{"compound": "Cu adatom (single) on Cu(111), top layer Cu_3Ti in composition", "method": "r2SCAN+rVV10", "remark": "the added element's arrangement is assumed", "distance to the closest Cu atom at the energetically most favorable site [angstrom]": 2.36, "Δz from the clean surface's topmost atom, at the most stable binding site [angstrom]": 1.48, "Bader charge in the ground-state adsorption site [e]": -0.15, "abs(μ_spin) on the adatom (Hirshfeld, lowest site) [μ_B]": 0.02}